Calculated properties

At the PBE+D3(BJ) level, monoclinic Ga2In6S3Se5 (Pm) shows an a-axis lattice constant of 6.755 Å, a cell length b of 3.891 Å, a unit cell dimension c of 16.40 Å and a conventional unit cell angle β of 90.61 deg.

According to MACE-MPA-0 (machine-learned potential), Pt3Zn3Sn2 (Pmm2) has a heat of formation of -0.29 eV per atom.

According to optB86b-vdW, a freestanding sheet of orthorhombic OSn (Pmn2_1) (number of layers: 4) has a VBM depth below vacuum of 5.07 eV. In the lab, OSn (P4/nmm) shows an ionisation energy of 4.65 eV (film, p-type, measured in air, photoelectron spectroscopy in air).

According to DFT (PBE), In3Ga3Te5Se (Pm) has a density ρ of 6.320 g/cm^3, a ⟨dNN⟩ of 2.950 Å, an a-axis lattice constant of 7.343 Å, a cell length b of 4.364 Å, a unit cell dimension c of 10.42 Å and a conventional unit cell angle β of 90.64 deg.

According to DFT (PBE), the (110) facet of tetragonal Cu2HfSc (P4/mmm) (6.8-Å-thick slab) (remark: doubtful: it includes the strain energy of another functional's geometry) has an E_surf of 1.49 J/m².

According to DFT (PBE), a (100) slab of NiSi2Ti (thickness: approx. 8 Å, indexing: ordered cell, substitution: Hf for outermost Ti) has a density of states within about 0.2 eV of the Fermi energy of 0.398 states/eV per atom.

At the DFT (PBEsol) level, Sn substituting for Ge (site 1 of 2) in GeSi6 (P1) (1 in 4) shows a substitution energy E_sub of 0.43 eV.

At the DFT (PBEsol) level, the (001) facet of monoclinic CoNiSi2 (P2_1) (8.8-Å-thick slab) shows a ⟨dNN⟩ of 2.296 Å, a film thickness measured between the outermost atomic centers of 7.387 Å and a minimum atomic pair distance r_min of 2.267 Å.

According to DFT (PBE), monoclinic HfO8Ti2Zr (P2) has a volume per atom of 13.0 A^3/atom.

At the DFT (PBE) level, the (110) facet of B2 AlRu (4.2-Å-thick slab) shows a density of states within about 0.2 eV of the Fermi energy of 1.559 states/eV per atom.

At the DFT-LDA level, a neutral vacancy on the copper sublattice in orthorhombic CaCu2O3 (Pmmn) (24-atom simulation cell, with respect to the elemental phases) (remark: doubtful: it includes the strain energy of another functional's geometry) shows a ΔEf of 1.22 eV.

At the optB88-vdW level, the (100) surface of RuNbO4 (Cmmm) (9.7 Å film) (remark: doubtful: it includes the strain energy of another functional's geometry) shows an E_surf of 1.48 J/m².

At the r2SCAN meta-GGA level, the (110) facet of B1 LaTe (6.8-Å-thick slab) (remark: doubtful) shows a density of states within about 0.2 eV of the Fermi energy of 0.594 states/eV per atom.

At the vdW-DF-C09 level, a neutral bismuth-on-tellurium antisite defect (next to 3 Ge) in a sheet of Bi2GeTe4 (28-atom simulation cell, biaxially strained in-plane by +1%) (remark: doubtful) shows a net μ_spin per cell of 0.266 Bohr magnetons and a max. atomic spin moment ms of 0.064 Bohr magnetons.

At the r2SCAN meta-GGA level, the (110) facet of tetragonal Al2CoMn (P4/mmm) (4.0-Å-thick slab) (remark: doubtful) shows a work function of 4.68 eV.

At the r²SCAN+rVV10 level, a neutral vacancy on the tungsten sublattice in h-O3W (P6/mmm) (24-atom host supercell, W-rich regime) shows a ΔEf of 17.25 eV.

According to DFT-LDA, a sheet of Re3S4Cl (P-1) (2 layers) has a VBM depth below vacuum of 6.83 eV.

According to rigid-ion Morse (force field), the (010) facet of monoclinic O2Zr (P2_1/c) (10.4-Å-thick slab) has an E_surf of 3.88 J/m². Experimentally, O2Zr (monoclinic, P21/c) has a mean surface energy of 1.9 J/m² (surface enthalpy, derived from experimental data).

At the revPBE level, diamond-cubic Ge (Fd-3m) shows a B0 of 57 GPa. When it is measured, the bulk modulus is 75 GPa (diamond, 300 K).

According to HSE06@PBE, the (010) facet of monoclinic AlGa2InS6 (Cm) (3.7-Å-thick slab) has a calculated Eg^dir of 2.466 eV.

At the RPBE level, a neutral vacancy on the calcium sublattice in cubic CaO4Pd3 (Pm-3n) (32-atom simulation cell, with respect to the elemental phases) (remark: doubtful: it includes the strain energy of another functional's geometry) shows a ΔEf of 5.99 eV.

According to DFT (PBE), a neutral vacancy on the nitrogen sublattice (next to 3 Cu) in hexagonal CuGa2N4Si (P-6m2) (32-atom simulation cell, with respect to the elemental phases) (remark: doubtful: the cell isn't fully relaxed) has a ΔEf of -0.63 eV.

At the PBE0@PBE level, a fluorine-on-oxygen substitution (site 1 of 2) in tetragonal Cs3O8Ta (I-42m) (1 in every 16 substituted) (remark: doubtful) shows a calculated largest energy gap near the Fermi level of 3.381 eV.

At the HSE06 hybrid DFT level, a neutral vacancy on the titanium sublattice in tetragonal S4SnTi (I-4) (supercell of 30 atoms) shows a calculated largest energy gap near the Fermi level of 1.919 eV and a calculated gap between the highest occupied and lowest unoccupied levels of 1.919 eV.